DFT results

Formula & Symmetry & System & Method & Remark & Result \\
\hline
4H-SiC & P63mc & B on Si's site next to interstitial O, 4H polytype, charge 0, C1 but nearly Cs symmetry, local vibrational mode: the 2nd highest of 3 & r2SCAN meta-GGA & - & share of the mode's kinetic energy (on the defect's B) 0.49; share of the mode's kinetic energy (on a C 1.59 Å from the defect's B, the higher in share of 2 such) 0.21; share of the mode's kinetic energy (on a C 1.59 Å from the defect's B, the lower in share of 2 such) 0.19; angle of the motion from the c axis (for the defect's B) 90 degrees \\
hexagonal GaN & - & substitutional P impurity at the N site paired with a substitutional B impurity at the Ga site, charge 0, Cs symmetry, local vibrational mode: the 6th highest of 7, in a phonon gap & r2SCAN meta-GGA & - & share of the mode's kinetic energy (on the defect's B) 0.21; share of the mode's kinetic energy (on an N 1.65 Å from the defect's B) 0.20; share of the mode's kinetic energy (on an N 1.64 Å from the defect's B, the higher in share of 2 such) 0.13; share of the mode's kinetic energy (on an N 1.64 Å from the defect's B, the lower in share of 2 such) 0.12; share of the mode's kinetic energy (on a P 1.96 Å from the defect's B) 0.12; share of the mode's kinetic energy (on a nearby Ga) 0.04 \\
wurtzite ZnO & P63mc & Ga on Zn's site next to N on O's site, charge 0, Cs symmetry, local vibrational mode: the 4th highest of 4, mostly of atoms other than the defect's N, in a phonon gap & r2SCAN meta-GGA & - & share of the mode's kinetic energy (on a Ga 1.85 Å from the defect's N) 0.26; share of the mode's kinetic energy (on a Zn 1.94 Å from the defect's N, the higher in share of 2 such) 0.17; share of the mode's kinetic energy (on a Zn 1.94 Å from the defect's N, the lower in share of 2 such) 0.15; share of the mode's kinetic energy (on a Zn 1.95 Å from the defect's N) 0.15 \\
cubic Y2O3 & Ia-3 & F on O's site next to Si on Y's site, charge +2, C1 symmetry, local vibrational mode: the 3rd highest of 4, mainly a stretch of O-Si & r2SCAN meta-GGA & - & share of the mode's kinetic energy (on an O 1.69 Å from the defect's Si, the highest in share of 3 such) 0.53; share of the mode's kinetic energy (on the defect's Si) 0.35; share of the mode's kinetic energy (on an O 1.69 Å from the defect's Si, the 2nd highest in share of 3 such) 0.02; share of the mode's kinetic energy (on an O 1.69 Å from the defect's Si, the 3rd highest in share of 3 such) 0.02; angle of the motion from a ⟨110⟩ direction (for the defect's Si) 19 degrees \\
zinc-blende InP & - & H at an interstitial site paired with a substitutional O impurity at the P site, charge +2, Cs symmetry, local vibrational mode: the 5th highest of 5, in a phonon gap & r2SCAN meta-GGA & the structure may be metastable in r2SCAN & share of the mode's kinetic energy (on the defect's O) 0.59; share of the mode's kinetic energy (on the defect's H) 0.07; share of the mode's kinetic energy (on an In 2.29 Å from the defect's O, the higher in share of 2 such) 0.05; share of the mode's kinetic energy (on an In 2.29 Å from the defect's O, the lower in share of 2 such) 0.05; angle of the motion from a ⟨111⟩ direction (for the defect's O) 5 degrees \\
hexagonal La$_2$O$_3$ & - & H at an interstitial site paired with a substitutional Al impurity at the La site, charge +1, C1 but nearly Cs symmetry, local vibrational mode: the 2nd highest of 7, a bend or wag of H across its bond to O & r2SCAN meta-GGA & - & share of the mode's kinetic energy (on the defect's H) 0.95; share of the mode's kinetic energy (on an O 0.97 Å from the defect's H) 0.02; angle of the motion from the c axis (for the defect's H) 45 degrees \\
θ-Al2O3 & C2/m & vacancy of O next to interstitial H, charge +1, at a 3-fold site of O, Cs symmetry, local vibrational mode: the only one, mainly a stretch of Al-H & r2SCAN meta-GGA & the H fills the vacancy & share of the mode's kinetic energy (on the defect's H) 0.97 \\